When the etch step Cl(g) → Cl (on its neighbour Si), with none of the surface's bonds parted (the first reaction of Cl• near the C-Si back bond of (*Si)2(*SiCl)CCl; C in place of the reacting Si atom) on Si(100)-(2×1):Cl with one Cl on each dimer atom (lateral cell area of 1.18 nm²) is calculated with HSE06-D3(BJ)//r2SCAN+rVV10 with a CCSD(T) cluster correction (remark: not checked against measurements; without the halogen atom's spin-orbit coupling), the E_ads of the reactant prior to reaction (more negative = stronger binding) is -0.23 eV.
When In on Hf's site next to N on O's site in monoclinic HfO2 (P21/c) (charge +3, spin 1/2, on the O site with 3 Hf at a mean 2.08 Å, about C1 symmetry, nucleus: O with 1 N at 1.37 Å and 3 Hf at 2.24 to 2.38 Å, 1.37 Å from the atom with the most spin) is calculated with r2SCAN on HSE06 geometries, the ¹⁷O nuclear quadrupole coupling e²Qq/h is -12.2 MHz and the spin-up minus spin-down electron count in the atom's Voronoi cell is 0.112 electrons.
We ran B2GP-PLYP-D3(BJ)//ωB97X-D3(BJ) on the gas-phase dissociative electron attachment e⁻ + LaCl2(NHtBu) → LaCl2⁻ + NHtBu (remark: not checked against measurements) and found that its E_th (thermochemical, 0 K) is 2.75 eV.
When an O atom (of a hydroxyl; neighbours Ga at 1.83 Å (which has 4 O), In at 2.15 Å (6 O); H at 1.043 Å; 1.04 Å from the defect) at interstitial H (charge -1; as a hydroxyl; nearest metals Ga at 2.4 Å, Ga at 2.5 Å, In at 2.6 Å, Ga at 2.8 Å and In at 3.2 Å) in amorphous oxide with a metal composition of In:Ga:Zn = 2:3:1 is calculated with HSE06 on r2SCAN geometries (remark: such values missed their lab check; a learned potential made the glass; the structure isn't a minimum in HSE06; metals trap two of the electrons, and in HSE06 such forms are almost never as stable as charge +1), the oxygen-17 quadrupolar coupling C_Q is 6.65 MHz and the quadrupolar asymmetry is 0.25.
When an O atom (bonded to 2 In, 1 Ga and 1 Zn; to 1 In, 1 Ga and 1 Zn without the defect; 3.84 Å from the defect) at an O vacancy (charge 0; the missing O was bonded to 1 In, 1 Ga and 1 Zn; nearest metals In at 1.8 Å, Ga at 2.5 Å, Zn at 2.6 Å, Zn at 2.7 Å and In at 3.3 Å) in amorphous oxide with a metal composition of In:Ga:Zn = 3:2:1 is calculated with HSE06 on r2SCAN geometries (remark: such values missed their lab check; a learned potential made the glass; it may ionize in a larger cell), the oxygen-17 quadrupolar coupling C_Q is -4.28 MHz.
When the etch step (*Ge)2(*GeH)Si(OH) + H2O(g) + H2O(g) → (*Ge)(*GeH)Si(OH)2 + *GeH + H2O(g) (H2O breaking the Si-Ge back bond, with a second H2O as the proton's relay) on Si0.5Ge0.5(100), with OH on each dimer's Si and H on its Ge, on alternate sides of the row (at the Si that starts bonded to O at 1.66, Ge at 2.39, Ge at 2.39 and Ge at 2.46 Å, whose 2.39 Å bond breaks, 1.22 nm² cell) is calculated with HSE06-D3(BJ)//r2SCAN+rVV10 with a ωB97M-V cluster correction (remark: r2SCAN+rVV10 missed its lab check on barriers; one random arrangement of the alloy), the activation barrier relative to the adsorbed reactants is 1.75 eV, the E(TS) − E(separated reactants) is 0.52 eV and the reverse barrier from the adsorbed products is 1.45 eV.
We ran harmonic transition-state theory on optB88-vdW//rev-vdW-DF2 on the dissociation of adsorbed SiHCl3 into adsorbed SiHCl2 and Cl on F-covered, Si-terminated tetragonal MoSi2(112) (14.5 F nm⁻²) (simulation cell of 1.24 nm² in the surface plane) (remark: the same calculation in rev-vdW-DF2 missed its lab check on clean surfaces' barriers; the surface itself rearranges; the layer rearranges into a higher form than its reference, and a lower one may exist; an adsorbed state may be short-lived; the layer has a lower arrangement that the search missed; may include a further rebuilding of the surface) and found that its log10 of the backward rate constant in site⁻¹ s⁻¹ at 300 °C and unit coverages is -8.7.
We ran B2GP-PLYP-D3(BJ)//ωB97X-D3(BJ) on the gas-phase ion-pair formation e⁻ + Ti(NH2)3(NMe2) → Ti(NH2)3⁻ + NMe2⁺ (rearranged) + e⁻ (remark: not checked against measurements; a ground state's spin is unsure) and found that its E_th (thermochemical, 0 K) is 9.34 eV.
We ran ωB97X-D3(BJ) on the reactant complex (RC) for Zn(C2H5)2 + (CH3)3CNH2 → Zn((CH3)3CNH)(C2H5) + C2H6 (protolysis, gas phase) (in the singlet electronic state) and found that its Zn-C internuclear distance for the bond broken in going from reactants to products is 1.99 Å, its Mayer bond index of the Zn-C bond that the reaction cleaves is 0.95, its H-N internuclear distance for the bond broken in going from reactants to products is 1.02 Å, its Mayer bond index of the H-N bond that the reaction cleaves is 0.95, its zinc–nitrogen distance for the bond that the reaction forms is 2.28 Å and its Zn–N Mayer BO (bond made in the reaction) is 0.23.
We ran HSE06-D3(BJ)//r2SCAN+rVV10 on the ligand transfer F* + Hhfac → hfac* + HF, which hands hfac to a top Si atom (originally bonded to 3 N and 1 F) on β-Si3N4(0001) with 6.0 F and 6.0 NH per nm² (1.50 nm² cell) (remark: not checked against measurements; the product has a lower form) and found that its reaction energy from the separated reactants to the separated products is 0.95 eV and its reaction energy of the product desorption step is 0.50 eV.
When hydrogen atom on ruthenium (0001) at a MeCp precoverage of 1.9 per nm² (simulation cell of 1.59 nm² in the surface plane) is calculated with optB88-vdW//rev-vdW-DF2 (remark: the same calculation in rev-vdW-DF2 missed its lab check on clean surfaces; the clean surface's cell may differ in width), the ΔE_ads relative to the clean surface (positive = weaker adsorption) is -0.03 eV.
When Pt migration by the vacancy mechanism in HfC (Fm-3m) (on Hf's site, paired with a vacancy of Hf) is calculated with r2SCAN (remark: not checked against measurements; an upper bound; activation energies built on it missed their lab check), the 3D migration barrier is 5.84 eV and the peak energy of the highest impurity–vacancy exchange step, measured from the most strongly bound impurity–vacancy pair is 3.97 eV.
When the Si atom at a Σ9 [1-10] asymmetric tilt boundary with (111)/(-1-15) boundary planes in fcc Cu (area per solute atom of 1.00 nm²) is calculated with RPBE (remark: the same calculation in r2SCAN missed its lab check), the lowest segregation energy, referenced to a substitutional site in bulk Cu (negative values favour segregation) is -0.21 eV.
When Co on Al's site in IrAl (Pm-3m) is calculated with optB86b-vdW on r2SCAN geometries (remark: not checked against measurements), the defect formation energy of dissolved Co, chemical potentials fixed by bulk Co and bulk Al is 1.89 eV.
When the short-circuited Ru(0001)/Pca2_1-HfO2(111)/Ru(0001) heterostructure (6 cation planes thick, hcp Ru strained to fit the film, abrupt single-domain model, polarization counted from cubic fluorite, with 1 O added for each outermost cation at its top interface, polarized away from the top interface) is calculated with PBEsol on r2SCAN+rVV10 geometries (remark: not checked against measurements), the out-of-plane electric field E_film (negative if opposed to the polarization P) is -3.7 MV/cm.
When an ordered monolayer of the amine C8H19N (R-NH2 → RNH2*, R = octyl) on bare TiC(100) (4.29 molecules per nm², 2 per cell) is calculated with rev-vdW-DF2 (remark: this kind of calculation missed its lab check; such tilts were far too large), the average tail tilt angle from the surface normal is 42.5 degrees.